DFT results

| Compound | Symmetry | System | Theory | Remark | Result |
|---|---|---|---|---|---|
| amorphous In-Ga oxide (In:Ga = 1:5) | - | O atom (neighbours Ga at 1.86 Å (which has 4 O), Ga at 1.89 Å (5 O), In at 2.15 Å (4 O); 5.02 Å from the defect) at an O vacancy holding one H (charge 0; as H on metal; the missing O was bonded to 3 Ga; nearest metals Ga at 1.7 Å, Ga at 1.9 Å, Ga at 2.2 Å, In at 3.1 Å and Ga at 3.4 Å) | LAK on r2SCAN geometries | a learned potential made the glass; this form is never the stable one in HSE06 | s-channel spin population in the atom's projector augmented-wave sphere 0.010 electrons; p-projected spin density integrated over the atomic PAW sphere 0.068 electrons |
| low quartz (silica) | - | substitutional antimony impurity at the silicon site, charge 0, spin 1/2, about C1 symmetry, nucleus: O with 1 Si at 1.63 Å and 1 Sb at 1.99 Å, 1.99 Å from the atom with the most spin | HSE06 | - | isotropic ¹⁷O hyperfine constant A_iso -91.6 MHz; b(¹⁷O) in A∥ = a + 2b -43.1 MHz; spin density integrated over the atom's Voronoi cell 0.244 electrons; net s-electron spin within the atom's projector augmented-wave sphere 0.012 electrons; p-projected spin magnetization within the atom's PAW sphere 0.211 electrons |
| vapor-phase elimination of atomic Br from YBr3 to give YBr2 | - | - | ωB97M-V//ωB97X-D3(BJ) | not checked against measurements | bond dissociation energy at 0 K 4.62 eV |
| B3 aluminum arsenide | - | substitutional carbon impurity at the aluminum site, charge -1, no free-carrier scattering, 1e20 defects/cm³ | HSE06 (partly with r2SCAN force constants) + T-matrix and Boltzmann transport | the same calculation in r2SCAN missed its lab check on dopants that give free carriers; the defect's scattering is probably a little low; from a small supercell, whose images affect the defect strongly; the force constants are rough | mean phonon scattering rate at 0.5 THz due solely to defect-induced IFC changes 0.045 ns⁻¹; mean phonon scattering rate at 1 THz due solely to defect-induced IFC changes 0.83 ns⁻¹; mean phonon scattering rate at 1.5 THz due solely to defect-induced IFC changes 5.3 ns⁻¹; mean phonon scattering rate at 2 THz due solely to defect-induced IFC changes 23 ns⁻¹; mean phonon scattering rate at 3 THz due solely to defect-induced IFC changes 34 ns⁻¹; mean phonon scattering rate at 4 THz due solely to defect-induced IFC changes 31 ns⁻¹ |
| amorphous MoO3 with an OH density of 4.1 nm⁻², as a model of native Mo oxide | - | reaction MoCl5 → MoCl4* + Cl* at a full inhibitor layer of butanethiol (bound by BuSH + OH* → C4H9S* + H2O; 4.1 per nm²), less one molecule per cell,, 1.46 nm² cell, gas at 10 Pa | transition-state theory on rev-vdW-DF2//r2SCAN+rVV10 | not checked against measurements; a product has no bond to the surface, and might desorb; a structure isn't fully relaxed; a surface atom is drawn up, over an unknown barrier; from a constrained structure, not a true saddle; may be too low, as electrons probably enter the slab's coarsely sampled conduction band; one patch of a glass that a learned potential made; the product can fall back, so it assumes a further step that takes 1 s; with estimated vibrations | log₁₀ of the net reaction rate per surface site (s⁻¹) at 250 °C, side reactions ignored -0.9; log₁₀ of the net reaction rate per surface site (s⁻¹) at 400 °C, side reactions ignored -3.0; log₁₀ of the net reaction rate per surface site (s⁻¹) at 550 °C, side reactions ignored -5.0 |
| ZnEt2 adsorbed on Ge(100)-(2×1), with one Cl on each dimer atom | - | coverage 0.78 per nm², reacted: split into ZnC2H5Cl (with Cl from the surface, unbound) and C2H5 (on Ge), 1 Zn-C bond opened | rev-vdW-DF2//r2SCAN+rVV10 | not checked against measurements; other products may be lower | reactive adsorption energy from the gas (negative if exothermic) -1.49 eV |
| gaseous Ni(CO)2(thf) | - | name: dicarbonyl(tetrahydrofuran)nickel | binary-encounter-Bethe (BEB) theory on Hartree-Fock orbitals with an ωB97M-V threshold | not checked against measurements; its ionization threshold is unsure; Hartree-Fock's electronic state may differ from DFT's | total electron-impact ionization cross section Q_ion(8 eV) 0.116 Å²; total electron-impact ionization cross section Q_ion(10 eV) 0.324 Å²; total electron-impact ionization cross section Q_ion(12 eV) 0.674 Å²; total electron-impact ionization cross section Q_ion(15 eV) 1.57 Å²; total electron-impact ionization cross section Q_ion(20 eV) 4.60 Å²; total electron-impact ionization cross section Q_ion(30 eV) 10.6 Å² |
| the gas-phase dissociation Et2S → CH3CH2SCH2CH2 + H | - | parent molecule: diethyl sulfide | CCSD(T)//ωB97X-D3(BJ) | not checked against measurements | bond dissociation energy at 0 K 4.25 eV |
| polar o-phase (Pca21) Hf0.5Zr0.5O2 (111) film with 2 layers of metal ions and vacuum on both sides | - | polar axis c, Hf and Zr in alternate planes, with 4 H2O taken up on each face and 1 × (H⁺ taken off on the positive face and H⁺ added on the negative face) per 45 Å² cell | one-shot HSE06 on r2SCAN+rVV10 orbitals and geometries | not checked against measurements; some molecules are loosely bound and turn easily; sensitive to the arrangement of H | ΔIP vs. bare film (bulk VBM reference, mean of both surfaces) -1.59 eV |
| 4H-silicon carbide | - | substitutional oxygen impurity at the carbon site, 4H polytype, charge +2, on the C site with 4 Si at 1.88 to 1.90 Å, atom: Si with 3 C at 1.84 Å and 1 O at 2.00 Å, 2.0 Å from the defect | HSE06 ΔSCF on r2SCAN geometries | such values missed their lab check; the frozen core may make Si's shifts 10 to 20% too large | Si 2p binding energy shift with respect to the corresponding site in the pristine bulk 1.91 eV; ΔEB(Si 2p) relative to the perfect-crystal Si site average 1.89 eV |
| Al(C2H5)3I* + ScI2* → Al(C2H5)2I* + Sc(C2H5)I2* step on the (111) surface of Al3Sc with mixed Al/Sc termination | - | - | harmonic transition-state theory on rev-vdW-DF2 | this method missed its lab check on barriers; the saddle is only one stage's, and another may be higher; DFT didn't follow the whole path | common logarithm of the rate constant of the forward reaction in s⁻¹ per site, at 200 °C and unit coverages 8.4; common logarithm of the rate constant of the forward reaction in s⁻¹ per site, at 300 °C and unit coverages 9.1; common logarithm of the rate constant of the forward reaction in s⁻¹ per site, at 400 °C and unit coverages 9.6 |
| reaction Co(iPr-dad)* → Co* + iPr-dad* on Al/Co-terminated CoAl(110) | - | iPr-dad: 1,4-diisopropyl-1,4-diazabutadiene | harmonic transition-state theory on rev-vdW-DF2 | this method missed its lab check on barriers; the program warned about an electronic state; DFT didn't follow the whole path | base-10 logarithm of the forward reaction rate constant in s⁻¹ at 200 °C 2.7; base-10 logarithm of the forward reaction rate constant in s⁻¹ at 300 °C 4.5; base-10 logarithm of the forward reaction rate constant in s⁻¹ at 400 °C 5.8; base-10 logarithm of the per-site reverse rate constant in s⁻¹ at 300 °C and unit coverages 0.4 |
| cubic boron nitride | - | carbon-carbon pair (C_B–C_B), charge +1, Cs symmetry, atom: the defect's C with the longer distance to its nearest N, with 3 N as neighbours | r2SCAN | - | on-site force constant along the stiffest axis (all other atoms fixed) 45.3 eV/Å²; on-site IFC (intermediate axis, other atoms fixed) 44.6 eV/Å²; smallest eigenvalue of the on-site force-constant matrix with all other atoms held fixed 18.4 eV/Å² |
| Ge in place of one Ni atom in the top plane of the Ni-terminated δ-Ni2Si(100) surface | - | axes b < a < c | rev-vdW-DF2 | this method missed its lab check on pure metals | seg. energy (ref. like site at depth 4.4 Å, negative favors this site) -2.52 eV |
| polar orthorhombic (Pca21) HfO2 with Ba on 3.12% of the cation sites and compensating vacancies on 1.56% of the O sites | - | (001) film at +1% biaxial strain, one quasi-random Hf31BaO63 cell, uniform polarization reversal with oxygen crossing the cation planes, through Pbcm | r2SCAN+rVV10 | not checked against measurements | ferroelectric switching barrier 162.3 meV per formula unit; total energy change on polarization reversal with the dopant configuration frozen -0.1 meV per formula unit; spontaneous polarization Ps (half the switched charge along c) 66.2 μC/cm2 |
| a vacancy of O at the 180° domain wall on (21-30) in wurtzite ZnO | - | an IDB* with a kink every 2½ cells, whose step moves those kinks, charge 0, one defect per 89 Å² of wall | HSE06 on r2SCAN+rVV10 geometries | not checked against measurements | binding energy between defect and domain wall, Eb > 0 for attraction 0.108 eV; magnitude of the energy change of the defect from one domain to the other 0.003 eV |
| Ru(CH3)Cl3* + H* → RuCl3* + CH4* on Al-terminated RuAl(100) | - | - | r2SCAN+rVV10//rev-vdW-DF2 | the same calculation in rev-vdW-DF2 missed its lab check | energy barrier measured from the isolated adsorbed reactants 0.68 eV |
| reaction 3 Mo(CO)6(g) + 1/2 Si2H6(g) → Mo3Si(s) + 18 CO(g) + 3/2 H2(g) | - | - | optB88-vdW//rev-vdW-DF2 | this method missed its lab check, putting depositions too far uphill | ΔE_rxn (electronic) 13.93 eV; Gibbs reaction energy at 200 °C, all gases at 1 bar each 2.18 eV; Gibbs reaction energy at 300 °C, all gases at 1 bar each -0.05 eV; Gibbs reaction energy at 400 °C, all gases at 1 bar each -2.25 eV |
| monoclinic IGZO | P2/m | substitutional platinum impurity at the gallium site, Ga and Zn ordered in rows, charge +2, spin 1/2, about C1 symmetry, nucleus: Ga with 5 O at 1.85 to 2.17 Å, 3.45 Å from the atom with the most spin | PBEsol on HSE06 geometries | the isotropic part lacks core polarization | isotropic hyperfine parameter a(⁶⁹Ga) 47.8 MHz; axial hyperfine coupling constant b of ⁶⁹Ga (with A∥ = a + 2b) 7.16 MHz |
| the reaction MoOCl3* + Si* → MoOCl2* + SiCl* on Mo(110) | - | - | RPBE//rev-vdW-DF2 | this method puts whole depositions too far uphill | reaction energy with each species adsorbed separately -0.07 eV |
| amorphous In-Ga-Zn oxide (In:Ga:Zn = 4:1:1) | - | O atom (bonded to 3 In and 1 Zn; 2.51 Å from the defect) at interstitial H (charge +1; as a hydroxyl; nearest metals In at 2.3 Å, In at 2.6 Å, Zn at 2.6 Å, In at 2.6 Å and In at 2.8 Å) | LAK on r2SCAN geometries | such values missed their lab check; a learned potential made the glass | ¹⁷O QCC (C_Q) 2.18 MHz |
| CoSi | P213 | free-standing 0.44 nm thick (100) film, 8 atomic layers, both faces Co/Si-terminated and cut 0.87 Å above the next Co/Si layer, 300 K, current along the more conductive in-plane <100> axis | PBEsol + non-self-consistent spin-orbit coupling on rescaled r2SCAN geometries | not checked against measurements; the relaxation wasn't fully converged; functionals differ widely on its moments | ballistic conductance per unit width 2.04 G₀/nm; ballistic Landauer conductance per cross-sectional area G/A 0.361 ×10¹⁵ S/m²; ballistic G/A as a fraction of the bulk value 4.85; conductivity relative to bulk at the same constant relaxation time 5.49 |
| third intermediate in the aqueous cleavage of the Si-N bond of Si(NH2)2F-NHSiH3 (a cluster model of silicon nitride) by HF with acetic acid | - | 3 further explicit waters, etchant at 1 mol/L, its parts already together, associative path; at this point: adduct | ωB97M-V/SMD//B3LYP-D4 | - | Si-N Wiberg bond order (bond to the leaving group) 0.67; IAO net charge q(Si) of the central atom 1.85 e; IAO charge on the leaving N -1.20 e; Wiberg bond order of the new Si–O bond 0.44 |
| wurtzite gallium nitride | P63mc | platinum at an interstitial site, net spin 0 μB at charge +4 and 1 μB at charge +3 | HSE06 + one-dimensional multiphonon theory | one charge is never the lowest (negative U); the carrier changes its orbital on the way; from an extrapolated curve; other routes probably dominate; depends on where the coupling is taken; such values missed their lab check badly, and real capture can be far faster | direct MPE electron capture cross section at 300 K (initial charge +4) 1.7e-23 cm²; direct MPE electron capture cross section at 150 K (initial charge +4) 1.2e-24 cm²; direct MPE electron capture cross section at 450 K (initial charge +4) 3.3e-22 cm²; nonradiative electron capture coefficient at 300 K, direct multiphonon emission, for a center initially in charge state +4 4.3e-16 cm³/s; thermal activation energy of σn near 300 K, electron capture at q = +4 0.16 eV |